Calculated properties

monoclinic Li2Cr2PaO7 (#8) was studied in r2SCAN+U, where its net spin moment (with spin-orbit coupling) equals 5.00 μB per formula unit.